Simulation summary

AFQMC on cohesion (with the RPA's size correction) run on B5C2 (Aea2) finished: cohesive energy by AFQMC = 6.55 eV per atom, share of the cohesive energy that comes from correlation = 27 %
r2SCAN+rVV10 run on O6SnTiY2 (P21/m) finished: density = 5.24 g/cm³, energy above competing phases = 38 meV/atom, cohesive energy = 6.72 eV/atom
r2SCAN run on GdSc3O6 (P63/m) finished: volume = 13.0 Å³ per atom
r2SCAN run on Cu5Zr3 (P21) (remark: the magnetic order is undecided) finished: largest atomic moment = 0.06 μB, magnetisation = 0.01 T
r2SCAN run on AgFe2Pd (I4/mmm) finished: density = 9.50 g/cm³, energy above competing phases = 221 meV/atom, cohesive energy = 3.93 eV/atom, states at Fermi level = 0.69 per eV per atom
HSE06 run on As2Te3 (Ia-3) finished: theoretical band gap = 0.98 eV [experimental value: As2Te3 (monoclinic, C2/m): band gap 1.0 eV (0 K)]
r2SCAN run on BiSSb (C2/m) finished: energy of formation = -0.22 eV per atom
r2SCANh run on A-type Y2O3 (P-3m1) finished: theoretical least direct gap = 6.03 eV, theoretical band gap with spin-orbit coupling = 5.54 eV, density = 5.57 g/cm³, energy above competing phases = 57 meV/atom [experimental value: Y2O3 (Ia-3): band gap 5.7 eV, band gap 5.6 eV (approximate); Y2O3 (cubic, Mn2O3 type, Ia-3): density 5.01 g/cm³ (X-ray cell dimensions)]
r2SCAN run on Sr2TiSiO6 (P-1) finished: energy of formation = -3.27 eV per atom
r2SCAN run on Pd5V (C2/m) finished: energy of formation = -0.20 eV per atom
r2SCAN+rVV10 run on BiMnO3 (P63cm) finished: gain of the lowest order found, collinear or not, over the try's own = 4.4 meV per magnetic atom, gain of a non-collinear order with the crystal held = 4.4 meV per magnetic atom, angle between the nearest spins that lie on no one line = 120 °, gain of a non-collinear order over the lowest collinear one = 4.4 meV per magnetic atom, gain of a non-coplanar order over the lowest flat or collinear one = 0.0 meV per magnetic atom, lead of the lowest order, collinear or not, over parallel spins = 37 meV per magnetic atom
r2SCAN+rVV10 run on AgGaS4Zn2 (Pmn21) finished: bulk modulus = 77 GPa
the learned potential PET-MAD, at its own relaxed structure and not DFT's run on OTeZn2 (P1) finished: volume in a learned potential, at its own relaxed structure = 20.23 Å³ per atom, formation energy in a learned potential, at its own relaxed structures = -1.045 eV per atom, energy above rivals in a learned potential, at its own relaxed structures = 83 meV per atom
r2SCAN+rVV10 run on F3Hg3O2Tl(0001) surface (P63mc) (remark: perhaps lowered by a distortion) finished: surface energy = 0.36 J/m²
r2SCAN run on Fe2GeSc(10-13) surface (P63/mmc) finished: surface energy = 0.93 J/m²
derived from diffusion Monte Carlo on cohesion (with LDA's fixed nodes) and from the RPA on formation and cohesion (on r2SCAN's orbitals) run on LiB2C5N (Pnma) finished: shortfall of the RPA's cohesive energy = 0.41 eV per atom
PBEsol+DMFT at 600 K with a fixed double counting run on Co6PtRh (Pmma) finished: magnetic ions' share of the states at the poorer edge of the gap by DMFT, taken as 0 if there is no gap or a wide band sets it = 0.00 %
PBEsol run on C6CrGa5Ta12 (P-62m) finished: bulk modulus = 214 GPa
r2SCAN+U run on Fe4MgO5 (C2221) finished: largest atomic moment = 3.31 μB, magnetisation = 0.00 T, lead of parallel spins over the best other order = -68 meV per magnetic atom
r2SCAN run on zinc-blende Sn0.5Si0.5, no spin finished: density = 4.48 g/cm³, cohesive energy = 3.81 eV/atom
r2SCAN+rVV10 run on ordered SrAuSb0.5As0.5 (Pmmn) finished: volume = 26.0 Å³ per atom
r2SCAN+rVV10 run on O6RuY2 (P2/c) finished: energy of formation = -2.65 eV per atom
r2SCAN+U run on Cr2O7Tm2 (Cm) (remark: 4f levels left out) finished: theoretical band gap = 1.92 eV
r2SCAN run on N6TaTi2V (P4mm) finished: density = 4.80 g/cm³, energy above competing phases = 169 meV/atom, cohesive energy = 6.31 eV/atom, states at Fermi level = 0.01 per eV per atom